1. strontium hafnium lead oxide (Sr2HfPbO6) (P4/mmm, #123): PBE (remark: doubtful) harmonic average of the effective mass of holes over crystal directions 1.237 m0
2. cadmium mercury magnesium selenide (CdHgMg3Se5) (Imm2, #44): PBE harmonic average of the effective mass of holes over crystal directions 0.367 m0
3. manganese gallium oxide (MnGa2O4) (Fd-3m, #227): PBE (remark: doubtful) harmonic average of the effective mass of holes over crystal directions 3.678 m0
4. NbTaAgLiO6 (R3, #146): SCAN (remark: doubtful) harmonic average of the effective mass of holes over crystal directions 1.942 m0
5. K2SeBr6 (Fm-3m, #225), -1% biaxial strain in the (001) plane: PBEsol (remark: doubtful) harmonic average of the effective mass of holes over crystal directions 0.920 m0
6. GeSn3S5Se3 (Pm, #6): LDA (remark: doubtful) harmonic average of the effective mass of holes over crystal directions 0.684 m0
7. GaVC2 (Cm), +1.5% biaxial strain in the (001) plane: PBEsol harmonic average of the effective mass of holes over crystal directions 1.555 m0, strain-induced change in total energy 4.342 meV/atom, mean in-plane stress σ∥ (positive = tensile) 3.906 GPa
8. Pb2KPCl2 (P-6m2, #187): PBEsol (remark: doubtful: the gap is so narrow that the bands may be inverted) harmonic average of the effective mass of holes over crystal directions 0.590 m0
9. W4SSe7 (P3m1, #156), +2.4% biaxial strain in the (0001) plane, other dimensions held: GFN1-xTB (tight binding) harmonic average of the effective mass of holes over crystal directions 0.770 m0, strain-induced change in total energy 13.26 meV/atom, mean in-plane stress σ∥ (positive = tensile) 4.573 GPa
10. K4AgAlSn2 (C2/m): PBEsol (remark: doubtful: the gap is so narrow that the bands may be inverted) harmonic average of the effective mass of holes over crystal directions 0.824 m0
11. cesium rubidium tin bromide (CsRbSnBr6) (F-43m, #216), on the lattice of CsRbSnI6: PBE (remark: doubtful) harmonic average of the effective mass of holes over crystal directions 2.486 m0
12. lithium calcium phosphide (LiCaP) (P-62m, #189), +1% biaxial strain in the (0001) plane: rSCAN harmonic average of the effective mass of holes over crystal directions 0.353 m0
13. gallium aluminum phosphide (Ga5AlP6) (P3m1, #156), -0.5% uniaxial strain along [1-100]: PBEsol harmonic average of the effective mass of holes over crystal directions 0.261 m0
14. ZrHfGeSiO8 (I-4, #82), +1.6% biaxial strain in the (001) plane, other dimensions held: PBE (remark: doubtful) harmonic average of the effective mass of holes over crystal directions 1.593 m0
15. Sn2GeSi3N8 (C2), +0.8% biaxial strain in the (001) plane: PBE (remark: doubtful) harmonic average of the effective mass of holes over crystal directions 1.855 m0
16. Cu2GaAlSe4 (I-4), +1.5% uniaxial strain along [100]: GLLB-SC harmonic average of the effective mass of holes over crystal directions 0.309 m0
17. SiO2 (Cc), -3.6% uniaxial strain along [010], other dimensions held: rev-vdW-DF2 (remark: doubtful) harmonic average of the effective mass of holes over crystal directions 2.791 m0
18. TiZrLaKO6 (P2/m, #10): WC (remark: doubtful) harmonic average of the effective mass of holes over crystal directions 1.388 m0
19. Ag6AsPS6 (R3), +1.2% uniaxial strain along [0001]: PBEsol harmonic average of the effective mass of holes over crystal directions 0.520 m0, strain-induced change in total energy 0.078 meV/atom, σ_uniaxial (tensile > 0) 0.127 GPa
20. tin zirconium titanium oxide (Sn2ZrTiO6) (Pmm2, #25), on the lattice of Pb2ZrTiO6: PBEsol (remark: doubtful) harmonic average of the effective mass of holes over crystal directions 0.488 m0
21. Al5P4As (Imm2, #44), -3% uniaxial strain along [100]: WC harmonic average of the effective mass of holes over crystal directions 0.407 m0, strain-induced change in total energy 7.404 meV/atom, σ_uniaxial (tensile > 0) -3.782 GPa
22. TlGeI3 (P21/m): LDA harmonic average of the effective mass of holes over crystal directions 1.055 m0
23. ScInN2 (C2/m): mBJ (remark: doubtful) harmonic average of the effective mass of holes over crystal directions 0.641 m0
24. Mg2Pd3O8 (P63mc): PBEsol (remark: doubtful) harmonic average of the effective mass of holes over crystal directions 3.839 m0
25. potassium tantalum niobium oxide (K2TaNbO6) (Pm, #6): BLYP (remark: doubtful) harmonic average of the effective mass of holes over crystal directions 1.504 m0
26. ScIn2AlO6 (Cm): PBE (remark: doubtful) harmonic average of the effective mass of holes over crystal directions 2.945 m0
27. GaAlAs2 (Pmc21): AM05 harmonic average of the effective mass of holes over crystal directions 0.195 m0
28. magnesium zinc telluride (MgZn3Te4) (P6_3mc, #186): LDA harmonic average of the effective mass of holes over crystal directions 0.264 m0
29. NaPS3 (C2/m): mBJ (remark: doubtful) harmonic average of the effective mass of holes over crystal directions 1.803 m0
30. h-BN (P6_3/mmc, #194), -2.4% uniaxial strain along [1-100]: rev-vdW-DF2 (remark: doubtful) harmonic average of the effective mass of holes over crystal directions 1.138 m0
31. magnesium zinc oxide (MgZnO2) (Cm, #8), -1.5% biaxial strain in the (001) plane: PBEsol harmonic average of the effective mass of holes over crystal directions 0.863 m0, strain-induced change in total energy 3.217 meV/atom, mean in-plane stress σ∥ (positive = tensile) -2.776 GPa
32. Na4MoWO8 (F-43m), -1.2% uniaxial strain along [110]: PBEsol (remark: doubtful) harmonic average of the effective mass of holes over crystal directions 5.070 m0